First-principles data

MgZnSi2O6 (Cm) by rigid-ion Morse (force field) (remark: doubtful: it relaxed to a cell whose proportions differ from the given one's by over 8%) => mean atomic volume 10.8 Å³/atom
Ta6Ni16Si7 G phase, Ge_Si defect (site 1 of 2), substitution level 1/7 by DFT (LDA) => DOS near E_F (about ±0.4 eV) 0.648 states/eV per atom
LaYCo2O6 (R32) by DFT (LDA) => DOS near E_F (about ±0.4 eV) 0.552 states/eV per atom
FeSi-type RuSi, Ga_Si defect, substitution level 1/16 by rev-vdW-DF2 => calculated HOMO-LUMO gap 0.000 eV
InGa2SbBi2 (P3m1), Si substituting for Ga (next to 4 Bi), 1 in 8 by DFT-r2SCAN => DOS near E_F (about ±0.4 eV) 0.136 states/eV per atom
NbMoN2 (P-6m2) by PET-MAD-S 1.6 (machine-learned potential) => VRH shear modulus G 135.6 GPa, aggregate Young's modulus Y (VRH) 347.5 GPa, elastic stiffness constant C11 424.8 GPa, elastic stiffness constant C12 202.8 GPa, elastic stiffness constant C13 153.7 GPa, elastic stiffness constant C33 515.6 GPa
beta-Si3N4, V_N[0] defect (site 1 of 2), N-rich case, periodic cell with 28 atoms by DFT-PBE (remark: doubtful: it includes the strain energy of another functional's geometry) => energy of formation 5.33 eV
1T-PtSe2 (P-3m1), 2D sheet, 2L by optB88-vdW => ionisation energy 5.22 eV
Sb4SSe3Te2 (P1) by rev-vdW-DF2 => a 4.119 Å, b-axis lattice constant 7.133 Å, cell parameter along the c axis 9.940 Å
BN (P-6m2), 2D sheet, number of layers: 1 by rev-vdW-DF2 => ionisation energy 5.97 eV
Hf2Ti3N5 (Immm), Se substituting for N (next to 6 Ti), 10% Se by DFT-r2SCAN => DOS near E_F (about ±0.4 eV) 0.379 states/eV per atom
alpha-Ta2C(10-10), 5.4 Å thin film by DFT-PBEsol => average distance from each atom to its closest neighbor 2.112 Å, film thickness t from the outermost nuclear positions 3.960 Å, shortest interatomic distance 2.083 Å
HfMg(11-20) (P-6m2), 4.6 Å thin film by DFT-PBE => DOS near E_F (about ±0.2 eV) 1.366 states/eV per atom
Ge2Si (P3m1), In_Ge defect (site 6 of 8), doped with 3.12% indium by DFT-PBEsol (remark: doubtful) => net μ_spin per cell 0.331 Bohr magnetons, max. atomic spin moment m_s 0.048 Bohr magnetons
Ru4GeSi3 (R3), V_Ru[0] defect (next to 1 Ge, 6 Ru and 6 Si), 32-atom supercell, referenced to the pure elements by PET-OMAD-S (machine-learned potential) => energy of formation 1.30 eV
orthorhombic ZnGeN2(100) (Pna2_1), 5.5 Å thin film by DFT-PBE => electron affinity 4.14 eV
LiMnAsO4 (I-4), (100) surface, 10.0 Å film by DFT-PBE => electron affinity 4.46 eV
ZnCdCu2F8 (I422) by DFT-HSE06 (remark: doubtful: it includes the strain energy of another functional's geometry) => alloy formation enthalpy from the I4/mcm parent compounds CdCuF4 and ZnCuF4 5.787 meV/atom
TiMoN2 (P-3m1) by revPBE (remark: doubtful) => DOS near E_F (about ±0.2 eV) 0.273 states/eV per atom, mean magnitude of the group velocity on the Fermi surface 3.442 10⁵ m/s
SnGe4 (Cm) by DFT-r2SCAN => DOS near E_F (about ±0.4 eV) 0.040 states/eV per atom
SnSi2Ge3 (I-4m2), V_Sn[0] defect, 30-atom supercell, referenced to the pure elements by RPBE (remark: doubtful: it includes the strain energy of another functional's geometry) => energy of formation 0.59 eV
BiSbTe3 (R3m) by PBE+D3(BJ) => VRH shear modulus G 24.50 GPa, aggregate Young's modulus Y (VRH) 60.70 GPa, elastic stiffness constant C11 78.09 GPa, elastic stiffness constant C12 18.42 GPa, elastic stiffness constant C13 27.39 GPa, elastic stiffness constant C33 50.36 GPa
Si4Ge3C (P-43m) by PET-MAD-S 1.6 (machine-learned potential) => mean atomic volume 18.0 Å³/atom
HfZrO4 (Pmmn) by DFT-PBE => a 3.612 Å, b-axis lattice constant 3.612 Å, cell parameter along the c axis 10.52 Å, volumetric mass density 8.074 g/cm³, average distance from each atom to its closest neighbor 2.076 Å, shortest interatomic distance 2.073 Å